Calculated properties

With r²SCAN+U, at the ground state's structure, we obtain for rubidium silicofluoride [Fm-3m, No. 225] an estimated depth of Eu²⁺'s 5d level below the conduction band of 0.81 eV.
Calculations on calcium carbodiimide [R-3m, No. 166] with r²SCAN+U, at the ground state's structure yield an estimated depth of Eu²⁺'s 5d level below the conduction band of 0.55 eV.